Calculated properties

PBEsol predicts that YPd$_2$O$_4$ (I4$_1$/a) (crystal structure from r2SCAN) has a ρλ along the a axis at constant λ of 15.9 ×10⁻¹⁶ Ω m², a ρ₀λ product along c (constant mean free path approximation) of 276 ×10⁻¹⁶ Ω m² and a ρλ product (constant mean free path, from the direction-averaged conductivity) of 23.2 ×10⁻¹⁶ Ω m².
LAK predicts that Ba2Cu3P4 (Ibam) (r2SCAN structure, axes c < a < b) has a ρλ along the a axis at constant λ of 23.0 ×10⁻¹⁶ Ω m², a resistivity–mean free path product for transport along b, constant-λ approximation of 43.4 ×10⁻¹⁶ Ω m², a ρ₀λ product along c (constant mean free path approximation) of 29.7 ×10⁻¹⁶ Ω m² and a ρλ product (constant mean free path, from the direction-averaged conductivity) of 29.9 ×10⁻¹⁶ Ω m².
r2SCAN with spin–orbit coupling gives Ta$_3$Be$_2$ (P4/mbm) (crystal structure from r2SCAN) a ρλ along the a axis at constant λ of 12.2 ×10⁻¹⁶ Ω m², a ρ₀λ product along c (constant mean free path approximation) of 6.85 ×10⁻¹⁶ Ω m² and a ρλ product (constant mean free path, from the direction-averaged conductivity) of 9.69 ×10⁻¹⁶ Ω m².
r2SCAN with spin–orbit coupling predicts that SrPtAs (P6$_3$/mmc) (crystal structure from r2SCAN) has a ρλ along the a axis at constant λ of 10.7 ×10⁻¹⁶ Ω m², a ρ₀λ product along c (constant mean free path approximation) of 178 ×10⁻¹⁶ Ω m² and a ρλ product (constant mean free path, from the direction-averaged conductivity) of 15.6 ×10⁻¹⁶ Ω m².